Simulation summary

[PBE0-D3(BJ)] gas-phase reaction ZnCl(Me-amd) → ZnCl + Me-amd, Me-amd: N,N'-dimethylacetamidinato: shortest Zn-N bond length to the leaving ligand in the reactant = 1.993 Å, upper end of the range of Zn–N distances to the leaving ligand in the optimized reactant structure = 1.998 Å, total Mayer-Wiberg bond order to the leaving ligand = 0.53, q_Bader(LG), reactant (LG = leaving group) = -0.54 e, D_e (frozen fragment geometries) = 381 kJ/mol
[PBE0-D3(BJ)] gas-phase reaction ZnMe(Me-amd) → ZnMe + Me-amd, Me-amd: N,N'-dimethylacetamidinato: shortest Zn-N bond length to the leaving ligand in the reactant = 2.023 Å, upper end of the range of Zn–N distances to the leaving ligand in the optimized reactant structure = 2.033 Å, total Mayer-Wiberg bond order to the leaving ligand = 0.45, q_Bader(LG), reactant (LG = leaving group) = -0.60 e, D_e (frozen fragment geometries) = 380 kJ/mol